{"formula": "BaSi2-type SrGe2", "case": "substitutional barium impurity at the strontium site (9-fold site), substituted fraction x = 1/8", "xc": "DFT (PBEsol)", "substitution energy [eV]": 0.07}
{"formula": "cubic BN", "case": "substitutional cobalt impurity at the boron site, doped with 6.25% cobalt", "xc": "DD-RSH-CAM", "theoretical E_LUMO − E_HOMO [eV]": 0.000, "total magnetization of the cell [μ_B]": 2, "largest atomic spin magnetic moment [μ_B]": 2.358}